Computed values

r2SCAN meta-GGA gives Ba₂Sr(PO₄)₂ [#166] an electron effective mass of 1.20 m_0.
r2SCAN meta-GGA predicts that Sr₂Pd₅Ag₁₂ [#166] has a Sr 4d PDOS at E_F (states/eV/Sr atom) of 0.39, a Pd 4d PDOS at E_F (states/eV/Pd atom) of 0.33 and an Ag 4d PDOS at E_F (states/eV/Ag atom) of 0.042.
r2SCAN + spin-orbit coupling gives K2Ba2O3 [C2/m] a valence-band spin splitting of 0.00 meV, an α (VB spin splitting) of 0.00 eV Å, a spin-orbit-induced spin splitting in the conduction band of 0.00 meV and a linear spin-splitting coefficient of the conduction band of 0.00 eV Å.
r2SCAN meta-GGA predicts that YbIrIn₅ [#123] has a colour parameter L* of 81, a redness (a*) of 4, a colour coordinate b* of 0.00 and a chroma C* of 4.